DFT results

When tetragonal Hf₂NbRh [P4/mmm, tetragonal] is calculated with r2SCAN, the CIELAB lightness L* is 81, the a* is -1, the b* value is 5 and the C* (CIELAB color) is 5.
When MgVB4 [Immm] is calculated with r2SCAN, the maximum ρλ over the transport axes is 47.7 ×10⁻¹⁶ Ω m².
We ran r2SCAN on orthorhombic NaLiSe [Pnma, orthorhombic] and found that its compression modulus is 33 GPa.
We ran r2SCAN on orthorhombic VMoPt₂ [Cmmm, orthorhombic] and found that its largest on-site spin moment (sphere-integrated) is 1.29 μ_B.
We ran r2SCAN on orthorhombic Ba₃Au₂Al₂ [Immm, orthorhombic] and found that its real part of the dielectric constant at a wavelength of 633 nm is -7.8 and its imaginary permittivity ε″ at 633 nm is 14.
We ran r2SCAN on Y2Cu2Ag [Cmmm] and found that its shear modulus is 21.9 GPa, its Young's modulus is 60.0 GPa, its Poisson coefficient is 0.37, its calculated density is 6.73 g/cm^3, its hydrostatic bulk modulus is 75.4 GPa and its Ranganathan–Ostoja-Starzewski anisotropy index is 0.43.
We ran r2SCAN on CoNi14Pd [Amm2] and found that its average partial charge on cobalt by Bader partitioning is 0.26 e, its average partial charge on nickel by Bader partitioning is 0.01 e and its average partial charge on palladium by Bader partitioning is -0.43 e.
When Sc3MgN [Cm] is calculated with r2SCAN, the slope of ln(magnetic moment) vs. ln(volume) is 0.84 and the hydrostatic bulk modulus is 73.3 GPa.
We ran r2SCAN on Y2Co5B4 [Fmmm] and found that its maximum ρλ over the transport axes is 30.1 ×10⁻¹⁶ Ω m² and its transport spin polarisation is 14 %.
When C8H5F3N2 [P32] is calculated with r2SCAN+rVV10, the number of electrons in occupied 2p states per F atom is 5.1 and the centroid of the occupied F 2p PDOS (E_VBM = 0) is -6.06 eV.
When tetragonal Mn₂Zn [I4/mmm, tetragonal] is calculated with r2SCAN, the average partial charge on manganese by Bader partitioning is 0.23 e and the average partial charge on zinc by Bader partitioning is -0.45 e.
We ran r2SCAN on rhombohedral Mg₂Ni₃Al [R3̄m, rhombohedral] and found that its Ni-3d N(EF) per eV per Ni atom is 0.39 and its Al-3p N(EF) per eV per Al atom is 0.24.
When triclinic Ni₇Pt₅ [P1, triclinic] is calculated with r2SCAN, the theoretical energy band gap is 0.00 eV.
When monoclinic Sr₂Cu(PO₄)₂ [C2/m, monoclinic] is calculated with HSE06, the theoretical energy band gap is 4.19 eV.
We ran r2SCAN+rVV10 on monoclinic C₁₄H₁₅N₅O₆ [Pc, monoclinic] and found that its cell volume per atom is 9.5 Å^3/atom.
When triclinic La₃PdAg [P1̄, triclinic] is calculated with r2SCAN, the elastic constant C45 is -0.6 GPa, the elastic constant C46 is 0.0 GPa and the elastic constant C56 is 2.7 GPa.
We ran r2SCAN+rVV10 on Rb3SrCa2Cl9 [P-3m1] and found that its modulus of the calcium nuclear quadrupole coupling e²Qq/h is 0.114 MHz and its highest Ca NQR frequency is 0.024 MHz.
When La9AlGe3S21 [R3] is calculated with r2SCAN shifted to the HSE06 gap, the static refractive index n(0) is 2.50, the high-frequency dielectric constant is 6.27, the index of refraction n for 589 nm light is 2.65, the long-wavelength refractive-index anisotropy is 0.003, the Δn at 589 nm is 0.002 and the constringence is 13.
We ran r2SCAN on hexagonal Mn₄InC₂As [P6̄m2, hexagonal] and found that its imaginary part of the interband dielectric function at 0.5 eV is 32, its imaginary part of the interband dielectric function at 0.75 eV is 40, its imaginary part of the interband dielectric function at 1 eV is 29, its imaginary part of the interband dielectric function at 1.25 eV is 38, its imaginary part of the interband dielectric function at 1.5 eV is 34 and its imaginary part of the interband dielectric function at 2 eV is 30.
When tetragonal LaIn₂Ge [P4/mmm, tetragonal] is calculated with r2SCAN (remark: metallic, and in good metals electrons carry most of the heat), the K/μ is 1.86, the longitudinal acoustic velocity is 3.78 km s⁻¹, the transverse elastic wave velocity vt is 2.12 km s⁻¹, the mean sound velocity vm is 2.36 km s⁻¹, the Debye temperature θD is 239 K and the minimum lattice thermal conductivity κ_min is 0.52 W/(m·K).
We ran r2SCAN+rVV10 on C12H12Br4N2O4 [C2/c] and found that its number of electrons in occupied 2p states per N atom is 3.4, its centroid of the occupied N 2p PDOS (E_VBM = 0) is -4.83 eV, its number of electrons in occupied 4p states per Br atom is 5.0 and its centroid of the occupied Br 4p PDOS (E_VBM = 0) is -2.29 eV.
We ran r2SCAN on rhombohedral La₃Ni₇Au₂ [R3̄m, rhombohedral] and found that its ħω_p is 2.41 eV, its rms band velocity at the Fermi level is 2.41 ×10⁵ m/s, its interconnect figure of merit ρλ is 22.5 ×10⁻¹⁶ Ω m², its smallest intraband plasma frequency is 1.98 eV, its maximum plasma frequency is 3.09 eV and its resistivity–mean free path product along the best axis is 14.6 ×10⁻¹⁶ Ω m².
We ran r2SCAN+rVV10 on monoclinic Tl₂PuSnS₄ [P2/m, monoclinic] and found that its ħω_p is 0.47 eV, its rms band velocity at the Fermi level is 1.23 ×10⁵ m/s, its interconnect figure of merit ρλ is 398 ×10⁻¹⁶ Ω m², its smallest intraband plasma frequency is 0.38 eV, its maximum plasma frequency is 0.52 eV and its resistivity–mean free path product along the best axis is 349 ×10⁻¹⁶ Ω m².
When Sr2CuAgSb2 [P-6m2] is calculated with r2SCAN+rVV10, the effective mass of electrons is 0.30 m_0.
When monoclinic Sr₂PtAgZn₆ [C2/m, monoclinic] is calculated with r2SCAN, the imaginary part of the interband dielectric function at 3 eV is 5.8 and the imaginary part of the interband dielectric function at 5 eV is 4.2.
When monoclinic Y₆SnAs₂Te₃ [C2/m, monoclinic] is calculated with r2SCAN+rVV10, the elastic constant C44 is 71.6 GPa, the elastic constant C55 is 37.5 GPa, the elastic constant C66 is 32.4 GPa, the elastic constant C15 is 19.4 GPa, the elastic constant C25 is -9.4 GPa and the elastic constant C35 is -7.0 GPa.
We ran r2SCAN on hexagonal Ti₄GeN₃ [P6₃/mmc, hexagonal] and found that its spectral extent of optical hyperbolicity is 0.00 eV and its absorptive part ε2 of the interband dielectric function averaged from 800 to 2500 nm is 44.
We ran r2SCAN on orthorhombic BaNi₂Zn [Pmma, orthorhombic] and found that its Fermi-level density of states is 0.61 per eV per atom.
When AgZn2GaO4 [I-42m] is calculated with GW (G0W0 from r2SCAN), the quasiparticle renormalization factor Z at the VBM is 0.73 and the quasiparticle renormalization factor Z at the CBM is 0.80.
We ran r2SCAN on HfRhAu [I4mm] and found that its σ_abs/V for a small spherical nanoparticle in water at λ = 400–700 nm is 8.0 μm²/μm³ and its σ_abs/V for a small spherical nanoparticle in water at λ = 700–1350 nm is 8.0 μm²/μm³.
When orthorhombic ZrCoAl [Pnma, orthorhombic] is calculated with r2SCAN, the ħω_p is 3.14 eV, the rms band velocity at the Fermi level is 3.01 ×10⁵ m/s, the interconnect figure of merit ρλ is 16.2 ×10⁻¹⁶ Ω m², the smallest intraband plasma frequency is 2.51 eV, the maximum plasma frequency is 3.56 eV and the resistivity–mean free path product along the best axis is 13.0 ×10⁻¹⁶ Ω m².
We ran r2SCAN on Nd3UO6Cl3 [P63/m] and found that its K/μ is 1.99, its longitudinal acoustic velocity is 4.73 km s⁻¹, its transverse elastic wave velocity vt is 2.59 km s⁻¹, its mean sound velocity vm is 2.89 km s⁻¹, its Debye temperature θD is 339 K and its minimum lattice thermal conductivity κ_min is 0.85 W/(m·K).